Computed values

HSE06+D3 gives Rh2Cl2I3Br [P1, No. 1] a highest zone-center phonon frequency of the computed cell of 299.3 1/cm and an excess enthalpy over a mechanical mixture of C2/m RhClI2 and C2/m RhClBr2 of 2.759 meV atom⁻¹.

WC predicts that Sn3PbSe2S2 [Cmmm, No. 65] has a highest zone-center phonon frequency of the computed cell of 208.4 1/cm.

r²SCAN gives Al3InBa [F222, No. 22] a highest zone-center phonon frequency of the computed cell of 340.9 1/cm.

PBEsol gives zinc-blende SnC [F-43m] a highest zone-center phonon frequency of the computed cell of 639.5 1/cm.

MACE-MPA-0 (machine-learned potential) predicts that InFe2Ti3 [P4/mmm, No. 123] has a highest zone-center phonon frequency of the computed cell of 315.3 1/cm.

In the lab, FeF3 (R-3c) shows an ordered moment of 4.45 μB (rhombohedral, for Fe, neutron diffraction). HSE06 gives rhombohedral FeF3 [R-3c] (remark: not the ground state) a highest zone-center phonon frequency of the computed cell of 657.5 1/cm and a max. atomic spin moment m_s of 4.318 Bohr magnetons.

r²SCAN gives zinc-blende MgS a highest zone-center phonon frequency of the computed cell of 346.4 1/cm.

PBE0+SOC predicts that AgBiSeF2 [Cmcm] has a highest zone-center phonon frequency of the computed cell of 371.6 1/cm.

HSE06 predicts that Bi2La2O4SeS [Pm, No. 6] has a highest zone-center phonon frequency of the computed cell of 448.9 1/cm and an excess enthalpy over a mechanical mixture of P21/m LaBiO2Se and P21/m LaBiO2S of 3.035 meV atom⁻¹.

r²SCAN predicts that FrAu3SeS [Cm] has a highest zone-center phonon frequency of the computed cell of 326.2 1/cm and an excess enthalpy over a mechanical mixture of P-3m1 FrAu3Se2 and P-3m1 FrAu3S2 of 2.41 meV atom⁻¹.

LDA predicts that PbSnCs4Sb4 [I222, No. 23] has a highest zone-center phonon frequency of the computed cell of 174.1 1/cm and an excess enthalpy over a mechanical mixture of Ibam Cs2SnSb2 and Ibam Cs2PbSb2 of 0.223 meV atom⁻¹.

HSE06+D3 predicts that CdSr2I6 [P-31m, No. 162] has a highest zone-center phonon frequency of the computed cell of 137.2 1/cm.

B1WC gives ordered BeSe0.5S0.5 [Cmmm, No. 65] a highest zone-center phonon frequency of the computed cell of 608.9 1/cm and an excess enthalpy over a mechanical mixture of P42/mnm BeS and P42/mnm BeSe of 6.863 meV atom⁻¹.

PBEsol gives BeMgO2 [Pmc21, No. 26] a highest zone-center phonon frequency of the computed cell of 834.5 1/cm and an excess enthalpy over a mechanical mixture of P63mc BeO and P63mc MgO of 76.69 meV atom⁻¹.

MACE-MPA-0 (machine-learned potential) gives Be3Fe [P4/mmm, No. 123] (+1.6% uniaxial deformation along [110]) (remark: not the ground state) a highest zone-center phonon frequency of the computed cell of 571.5 1/cm, a ΔE vs. the undeformed cell of 1.223 meV atom⁻¹ and a longitudinal stress in uniaxial tension (+) or compression (−) of 2.891 GPa.

HSE06+D3 predicts that ScBr2Cl [C2/m] has a highest zone-center phonon frequency of the computed cell of 330.0 1/cm.

PBEsol gives Fr2NbSeI3Cl2 [Cm] a highest zone-center phonon frequency of the computed cell of 335.3 1/cm, an excess enthalpy over a mechanical mixture of I4mm Fr2NbSeCl5 and I4mm Fr2NbSeI5 of 15.34 meV atom⁻¹ and a hole conductivity effective mass (directional harmonic mean) of 0.639 mₑ.

r²SCAN gives Ir2Co2Sb4TeSe3 [P1, No. 1] a highest zone-center phonon frequency of the computed cell of 276.1 1/cm and an excess enthalpy over a mechanical mixture of R3 Ir4Sb4TeSe3 and R3 Co4Sb4TeSe3 of 3.466 meV atom⁻¹.

r²SCAN predicts that ordered KI0.5Br1.5 [C2/m, No. 12] has a highest zone-center phonon frequency of the computed cell of 181.1 1/cm.

r²SCAN gives BaCaW2O8 [I-4] a highest zone-center phonon frequency of the computed cell of 938.5 1/cm and an excess enthalpy over a mechanical mixture of I41/a CaWO4 and I41/a BaWO4 of 36.88 meV atom⁻¹.

HSE06+D3(BJ) predicts that InAlRaBr6 [R3, No. 146] has a highest zone-center phonon frequency of the computed cell of 383.4 1/cm and an excess enthalpy over a mechanical mixture of R3 RaIn2Br6 and R3 RaAl2Br6 of -8.927 meV atom⁻¹.

r²SCAN predicts that MnPtF6 [R-3] (+3% uniaxial strain along [11-20], other dimensions held) has a highest zone-center phonon frequency of the computed cell of 586.1 1/cm, a max. atomic spin moment m_s of 4.241 Bohr magnetons, a ΔE vs. the undeformed cell of 1.651 meV atom⁻¹ and a longitudinal stress in uniaxial tension (+) or compression (−) of 1.301 GPa.

PBEsol gives TaNbCo2Ge2 [P-4m2] a highest zone-center phonon frequency of the computed cell of 314.8 1/cm.

r²SCAN predicts that ordered KBr0.5Cl0.5 [P-6m2, No. 187] has a highest zone-center phonon frequency of the computed cell of 154.2 1/cm and an excess enthalpy over a mechanical mixture of P63/mmc KCl and P63/mmc KBr of 9.664 meV atom⁻¹.